Calculated properties

Q: What does transition-state theory on optB88-vdW//r2SCAN+rVV10 give for the reaction O-H* + CoCp2 → O-Co(C5H5)* + CpH (CoCp2 = bis(cyclopentadienyl)cobalt) at a full inhibitor layer of acetic acid (bound by AcOH + OH* → C2H3O2* + H2O; 3.4 per nm²), less one molecule per cell, on non-crystalline SiO2 with 4.1 surface OH groups per square nanometer (supercell area 1.45 nm², p_gas = 10 Pa) (remark: not checked against measurements; its electronic state is in doubt; one patch of a glass that a learned potential made; the slab has a lower form; with estimated vibrations)?
A: The log10 of the net rate per site in s⁻¹, ignoring competing reactions (150 °C) is -9.0, the log10 of the net rate per site in s⁻¹, ignoring competing reactions (250 °C) is -7.5 and the log10 of the net rate per site in s⁻¹, ignoring competing reactions (350 °C) is -6.4.

Q: What does transition-state theory on rev-vdW-DF2//r2SCAN+rVV10 give for the reaction [C2H3O2]* + MoF6 → F* + [C2H3O2]MoF5 at a full inhibitor layer of acetic acid (bound by AcOH + NH2* → C2H3O2* + NH3; 4.3 per nm²) on amorphous Si3N4, surface groups: 4.3 NH2/nm² + 4.3 NH/nm² (supercell area 1.16 nm², p_gas = 10 Pa) (remark: not checked against measurements; from a constrained structure, not a true saddle; its edge-sharing tetrahedra may be unusually reactive; one patch of a glass that a learned potential made; the slab has a lower form; with estimated vibrations)?
A: The log10 of the net rate per site in s⁻¹, ignoring competing reactions (250 °C) is -8.2, the log10 of the net rate per site in s⁻¹, ignoring competing reactions (400 °C) is -6.4 and the log10 of the net rate per site in s⁻¹, ignoring competing reactions (550 °C) is -5.3.

Task: estimate the transition-state theory on r2SCAN+rVV10 result for the reaction [C4H9N]H* + Hf(NMe2)4 → [C4H9N]Hf(NMe2)3* + HNMe2 (Hf(NMe2)4 = tetrakis(dimethylamido)hafnium) at a full inhibitor layer of butylamine (bound by BuNH2 → C4H10N* + ½ H2; 2.5 per nm²) on bare Ru(0001) (1.57 nm² cell, gas at 10 Pa) (remark: not checked against measurements; an unconfirmed saddle; the separated products may be too high; with estimated vibrations).
Answer: log10 of the net rate per site in s⁻¹, ignoring competing reactions (150 °C) -6.3, log10 of the net rate per site in s⁻¹, ignoring competing reactions (250 °C) -6.4 and log10 of the net rate per site in s⁻¹, ignoring competing reactions (350 °C) -6.4

Q: What does transition-state theory on rev-vdW-DF2//r2SCAN+rVV10 give for the reaction HfCp2Me2 → Hf(C5H5)2Me* + Me* (HfCp2Me2 = bis(cyclopentadienyl)dimethylhafnium) at a full inhibitor layer of 3-hexyne (bound by hexyne → C6H9* + ½ H2; 3.4 per nm²), less one molecule per cell, on clean W(110) (supercell area 1.48 nm², p_gas = 10 Pa) (remark: not checked against measurements; from a constrained structure, not a true saddle; other bonds change too; the product can fall back, so it assumes a further step that takes 1 s; with estimated vibrations)?
A: The log10 of the net rate per site in s⁻¹, ignoring competing reactions (150 °C) is -27.3, the log10 of the net rate per site in s⁻¹, ignoring competing reactions (250 °C) is -23.2 and the log10 of the net rate per site in s⁻¹, ignoring competing reactions (350 °C) is -21.9.